We ran r2SCAN on gold monoselenide (AuSe) (C2/c, No. 15) and found that its mean distance between the selenium site and the 3 closest atoms is 2.560 angstrom.
We ran PBEsol on Co4AgTi5 (P4/mmm) (remark: doubtful) and found that its total magnetic moment per atom is 0.32 μB per atom.
We ran GAM on Sc4Ru3Pd (I4_1/amd, No. 141) (remark: doubtful) and found that its ΔE vs. P4/mmm order is 1.756 meV atom⁻¹.
As measured, MoSe2 (phase not stated) has a hole mass of 0.75 m_e (monolayer, spin-resolved, heavier of two spin-split valence bands). As measured, unstrained MoSe2 (P63/mmc) has a smallest direct gap of 1.55 eV (single crystal, 300 K, A exciton transition energy, exciton binding not added, piezoreflectance). We ran HSE06+D3 on 3R-MoSe2 (R3m) (+2% uniaxial strain along [0001]) and found that its calculated smallest direct gap is 2.052 eV and its directionally averaged hole effective mass (harmonic mean) is 0.942 m_e.
We ran PBEsol on MgSc3Pt2 (P4/mmm, No. 123) and found that its B_0 is 91 GPa.
We ran HSE06 on Ta2W3 (I4/mmm, No. 139) and found that its B_0 is 277 GPa.
When CrOBrCl3 (P1, No. 1) (using the MoOBrCl3 cell parameters) is calculated with r²SCAN+rVV10, the total magnetic moment per atom is 0.17 μB per atom.
We ran PET-OMat-S (machine-learned potential) on LuCrB4 (Cmmm, No. 65) and found that its G_VRH is 205.3 GPa, its modulus of elasticity (Hill average) is 468.9 GPa, its isotropic Poisson ratio (VRH) is 0.142, its longitudinal wave speed c_L in a polycrystal is 7.863 km/s, its S-wave velocity of the polycrystalline material is 5.080 km/s and its elastic Debye temperature θ_D is 786.5 K.
We ran PBEsol on ScMnCl5 (C2/c) and found that its total magnetic moment per atom is 0.71 μB per atom.
We ran PBEsol on Co3Ni3Sn2 (Pm) and found that its ΔH_f is -0.05 eV per atom.
We ran r2SCAN on BeCd5Te6 (P3m1, No. 156) (-1.2% equibiaxial strain in (11-20)) and found that its directionally averaged hole effective mass (harmonic mean) is 0.301 m_e, its E_strained − E_unstrained is 2.127 meV atom⁻¹ and its ⟨σ_∥⟩ (tension positive) is -0.773 GPa.
When Rb2PuO2Cl4 (C2/m, No. 12) (+2.4% equibiaxial strain in (001)) is calculated with mBEEF, the max. atomic spin moment m_s is 2.101 μ_B, the E_strained − E_unstrained is 1.781 meV atom⁻¹ and the ⟨σ_∥⟩ (tension positive) is 0.518 GPa.
We ran HSE06 on Sr2In6Si (P-3m1, No. 164) and found that its elastic stiffness constant C33 is 66.85 GPa, its elastic stiffness constant C44 is 19.90 GPa, its isotropic Poisson ratio (VRH) is 0.292, its longitudinal wave speed c_L in a polycrystal is 3.326 km/s, its S-wave velocity of the polycrystalline material is 1.802 km/s and its elastic Debye temperature θ_D is 198.8 K.
When Cd7SSe4Te2 (R-3m) is calculated with PBEsol, the DOS within ~0.4 eV of E_F is 0.238 states/eV per atom.
In the lab, NbRe (phase not stated) shows a band gap of 0 eV (a metal, no gap). When NbRe (Cmmm, No. 65) is calculated with PBEsol, the calculated electronic band gap is 0.00 eV.
When Sc3Au2Ga4 (C2/m, No. 12) is calculated with HSE06, the mean atomic volume is 18.3 Å³/atom.
When Ba3RhC3N3 (P6_3/m, No. 176) (pressure: 8 GPa) is calculated with HSE06, the calculated smallest direct gap is 1.847 eV.
When MgMn2HgSTe3 (Pm) is calculated with PBEsol (remark: not the ground state), the mean atomic volume is 29.5 Å³/atom.
We ran Stillinger-Weber (force field) on HgZnSeTe (C2, No. 5) (50% unlike-species pairs, P1 ordering) and found that its mean atomic volume is 28.0 Å³/atom.
When PbCdSe2 (P6_3mc, No. 186) (uniaxial strain ε = -3% along [11-20]) is calculated with HSE06, the calculated electronic band gap is 1.47 eV.
We ran HISS+SOC on Ag2CdSnSTe3 (Cm, No. 8) (50% unlike-species pairs, Cm ordering) (remark: doubtful: it includes the strain energy of another functional's geometry) and found that its configurational energy relative to the ordered Cm structure containing 67% unlike pairs is 0.931 meV atom⁻¹.
We ran PBEsol on YFeCo (Imma, No. 74) and found that its total magnetic moment per atom is 0.91 μB per atom.
When PbZn4S2Te3 (Cm, No. 8) is calculated with LAK (remark: doubtful: it includes the strain energy of another functional's geometry), the ΔH_f is -0.67 eV per atom.
We ran GAM on In3Ga4Sb3As4 (R3m) (at 4.5 GPa) and found that its mean atomic volume is 27.8 Å³/atom.